Calculated properties

formula & space group & system & functional & remark & result \\
\hline
α-cristobalite SiO2(101) with 4.9 single silanols per nm² & - & surface Si atom (bonded to 3 O, and to O of the adsorbate; 1.4 Å below the adsorbate-free surface's top heavy atom) beside the adsorbed product of the step OH* + MeSO3H → O3SMe* + H2O, coverage 0.61 per nm² & r²SCAN ΔSCF on r²SCAN+rVV10 geometries & its lab check passed, but had no case like this; the product may have lower forms & core-level Si 2p3/2 binding energy (from the vacuum level of the adsorbate-free surface, calibrated to one measured line) 109.08 eV; core-level Si 2p3/2 binding-energy shift (relative to the substrate's own line) 0.44 eV; initial-state part of the Si 2p3/2 shift (relative to the substrate's own line) 0.47 eV; final-state (screening) part of the Si 2p3/2 shift (relative to the substrate's own line) -0.03 eV \\
ion-pair production in the gas phase (e + BH$_2$(CO) → BH(CO)⁺ + H⁻ + e) & - & - & r²SCAN-D4//ωB97X-D3(BJ) & not checked against measurements & thermochemical threshold energy at 0 K 12.47 eV \\
Zn adlayer on the Rh(111) surface & - & supercell area of 1.01 nm² & rev-vdW-DF2 & - & work function (1.0 per nm²) 5.01 eV; mean Bader charge per adsorbate (1.0 per nm²) 0.32 e; work function (15.9 per nm²) 4.66 eV; mean Bader charge per adsorbate (15.9 per nm²) 0.15 e; work function (18.9 per nm²) 4.47 eV; mean Bader charge per adsorbate (18.9 per nm²) 0.11 e \\
adsorbed GeCl$_4$ on the hydroxylated ($\bar{1}$11) surface of monoclinic ZrO$_2$, with 4.5 bridging OH groups per nm² & - & non-dissociative adsorption, θ = 0.75 nm⁻² & r²SCAN+rVV10 & a bond of the surface opens & net Bader charge on the adsorbate -0.26 e; vacuum level shift on adsorption 1.01 eV \\
amorphous In-Ga-Zn oxide (In:Ga:Zn = 4:2:3) & - & In atom (bonded to 6 O; 2.46 Å from the defect) at an O vacancy holding one H (charge -1; as H on metal; the missing O was bonded to 2 In and 2 Zn; nearest metals Zn at 1.8 Å, Zn at 1.9 Å, In at 2.1 Å, In at 2.5 Å and Zn at 3.6 Å) & r²SCAN & not checked against measurements; a learned potential made the glass; it may ionize in a larger cell; metals trap two of the electrons, and in HSE06 such forms are almost never as stable as charge +1; without the cell's charged background, about 0.2 eV higher per unit of positive charge; with the core hole its sign may differ & initial-state In 1s binding-energy shift (relative to its element's mean in the defect-free film) 0.32 eV; initial-state In 1s binding-energy shift (relative to the same atom without the defect) 0.21 eV \\
InGaZnO$_4$ & P2/m & Li$_{\mathrm{i}}$, cation-ordered cell, lowest-energy image of the migration path & r²SCAN & a rival form or path lies close; not checked against measurements & lowest principal value of the elastic dipole (positive if it expands the crystal) (charge +1, Fermi level at the valence band top) 3.0 eV; middle principal value of the elastic dipole (positive if it expands the crystal) (charge +1, Fermi level at the valence band top) 4.8 eV; highest principal value of the elastic dipole (positive if it expands the crystal) (charge +1, Fermi level at the valence band top) 10.2 eV \\
amorphous In-Ga-O with In:Ga = 1:5 & - & In atom (neighbours O at 2.09, 2.12, 2.17 and 2.44 Å; nearest metal Ga at 2.96 Å; 4.09 Å from the defect) with the most spin in its sphere at an O vacancy holding one H (charge 0; as H on metal; the missing O was bonded to 3 Ga; nearest metals Ga at 1.8 Å, Ga at 1.9 Å, Ga at 2.2 Å, Ga at 3.3 Å and In at 3.9 Å) & r²SCAN & a learned potential made the glass; the structure isn't a minimum in HSE06; this form is never the stable one in HSE06 & net s spin on the atom (in its PAW sphere) 0.169 electrons; net p spin on the atom (in its PAW sphere) 0.083 electrons; net d spin on the atom (in its PAW sphere) 0.007 electrons \\
4H-SiC (P63mc) doped with 7.6×10²⁰ cm⁻³ Sn (1.56% of the Si sublattice) & - & neutral dopant in a periodic supercell, hexagonal site with 4 C neighbors, undoped r2SCAN lattice parameters, 3m site symmetry, without SOC & r²SCAN & not checked against measurements; another form is close in energy, and other methods may prefer it & shift of the valence band edge on doping (aligned at the host's cores) 0.009 eV; spectral weight kept by the valence band edge 96 %; share of the valence band edge on Sn 1.5 %; shift of the conduction band edge on doping (aligned at the host's cores) 0.006 eV; spectral weight kept by the conduction band edge 96 %; share of the conduction band edge on Sn 1.4 % \\
unsupported (001) nanosheet comprising 6 cationic layers of orthorhombic Pca21-HfO$_2$ & - & P along c, adsorption of 1 OH⁻ on the P+ surface and 1 H⁺ on the P− surface per 26 Å² & PBEsol on r²SCAN+rVV10 geometries & not checked against measurements; sensitive to the arrangement of H & vacuum level at the polarization's positive face minus that at its negative face 0.11 eV \\
amorphous In-Ga-O with In:Ga = 2:1 & - & O atom (bonded to 1 In and 2 Ga; 2.90 Å from the defect) at an O vacancy (charge 0; the missing O was bonded to 1 In and 2 Ga; nearest metals In at 1.7 Å, Ga at 1.8 Å, Ga at 2.5 Å, Ga at 3.3 Å and In at 3.4 Å) & LAK on r²SCAN geometries & such values missed their lab check; a learned potential made the glass; includes a lasting rearrangement of the glass & quadrupole coupling C_Q of ¹⁷O 4.92 MHz \\
chd adsorbed on Si-terminated C54-TiSi2(111) & - & chd: 1,3-cyclohexadiene & rev-vdW-DF2 & this method missed its lab check & adsorption energy (negative if bound) -0.86 eV; formation energy (against CH4(g) and H2(g)) 5.69 eV \\
decomposition of adsorbed Al(acac)Cl into adsorbed AlCl and adsorbed acetylacetonate on NiAl(110) with Al/Ni termination & - & acac: acetylacetonate & rev-vdW-DF2 & - & Al-O distance in the transition state (breaking bond) 2.42 Å; magnitude of the transition state's imaginary frequency (rigid slab) 165 cm-1; net Bader charge on the adsorbate in the transition state -0.40 e; zero-point correction to the forward barrier -0.06 eV \\
Ir & Fm$\bar{3}$m & vacancy-mediated jump of one Sn solute atom into an adjacent vacant Ir site, jump vector (0, 0.5, 0.5) in fractional coordinates, jump length 2.72 Å & PBEsol + a wind-force scattering model & the same calculation in r2SCAN missed its lab check; its sign is often wrong in transition metals & electron-wind coefficient K, the wind's effective charge times the resistivity (negative if pushed along the electron flow) (current along the jump) 66 μΩ cm \\
ZrO$_2$:Ge (polar orthorhombic, Pca2_1) with Ge on 6.25% of cation sites and 1.56% of O sites vacant, the vacancies uncompensated & - & fully relaxed (zero stress), one Zr$_{30}$Ge$_2$O$_{63}$ SQS realization, single ferroelectric domain, Voigt axes 1 ∥ long lattice vector and 3 ∥ P counted from fluorite & r²SCAN & not checked against measurements & piezoelectric constant d33 -2.4 pm/V; piezoelectric constant d31 -4.4 pm/V; piezoelectric constant d32 -2.9 pm/V; piezoelectric constant d15 -7.4 pm/V; piezoelectric constant d24 10.8 pm/V; piezoelectric constant d33,f of a clamped film (along c) -4.46 pm/V \\
the reaction SiClF* → SiF* + Cl* on Si-terminated PtSi(011) (axes b < a < c) & - & - & optB88-vdW//rev-vdW-DF2 & not checked against measurements & reaction energy (each species adsorbed separately) -0.33 eV \\
a-In–Ga–Zn–O with cation ratio In:Ga:Zn = 4:1:1 & - & O atom (bonded to 2 In, 1 Ga and 1 Zn; 3.04 Å from the defect) at an O vacancy holding two H (charge +2; as one H on metal and a hydroxyl; the missing O was bonded to 2 In, 1 Ga and 1 Zn; nearest metals In at 1.6 Å, Ga at 2.4 Å, In at 2.5 Å, Zn at 2.8 Å and In at 3.7 Å) & HSE06 on r²SCAN geometries & such values missed their lab check; a learned potential made the glass; the sign means little, as η is near 1 & quadrupole coupling C_Q of ¹⁷O 2.07 MHz \\